Q: What does MACE-MPA-0 (machine-learned potential) give for SrBaHfSnO₆ [No. 123]?
A: The bulk elastic modulus is 146 GPa.

Task: estimate the PET-OMat-S (machine-learned potential) result for ordered Hf₀.₅Ti₂.₅WC₄ [No. 12].
Answer: bulk elastic modulus 270 GPa

Task: estimate the PET-OMAD-S (machine-learned potential) result for ordered InSb₀.₂₅P₀.₇₅ [No. 215].
Answer: bulk elastic modulus 57 GPa

Q: What does MACE-MPA-0 (machine-learned potential) give for Na₆SiSe [No. 187]?
A: The bulk elastic modulus is 17 GPa.

Q: What does EAM (force field) give for Ti₃Cu [No. 223]?
A: The bulk elastic modulus is 96 GPa.

Q: What does SevenNet-l3i5 (machine-learned potential) give for Sc₂GeSiO₇ [No. 8]?
A: The bulk elastic modulus is 147 GPa.

Task: estimate the SevenNet-0 (machine-learned potential) result for MgCuO2 [Pmn21].
Answer: bulk elastic modulus 109 GPa

Q: What does PET-MAD-S 1.6 (machine-learned potential) give for BaAg₄La [No. 216]?
A: The bulk elastic modulus is 50 GPa.

Task: estimate the SevenNet-0 (machine-learned potential) result for LiScF₄ [No. 166].
Answer: bulk elastic modulus 59 GPa

Task: estimate the PET-MAD-S 1.6 (machine-learned potential) result for AlB4P5 [R3m].
Answer: bulk elastic modulus 141 GPa

Q: What does DFT (PBE) give for NaCu₃OS [No. 160]?
A: The bulk elastic modulus is 36 GPa.

Task: estimate the MACE-MPA-0 (machine-learned potential) result for Na₂AgAl₃O₆ [No. 15].
Answer: bulk elastic modulus 144 GPa